PtAu [R$\bar{3}$m, #166] by PBEsol => density of states within about 0.4 eV of the Fermi level 0.703 states/eV per atom
PtCu [P63/mmc] by r²SCAN => density of states within about 0.4 eV of the Fermi level 0.466 states/eV per atom, highest zone-centre vibration of the computed cell 236.4 cm⁻¹
GeSi5C5Sn [P3m1], -0.8% biaxial strain in the (0001) plane by SCAN => density of states within about 0.4 eV of the Fermi level 0.107 states/eV per atom
Hf$_5$ZrO$_6$ [P$\bar{6}$, #174], +3% [1$\bar{1}$00]/[0001] shear strain by r²SCAN => density of states within about 0.4 eV of the Fermi level 0.043 states/eV per atom, energy relative to the unstrained cell 5.083 meV/atom, shear stress 4.332 GPa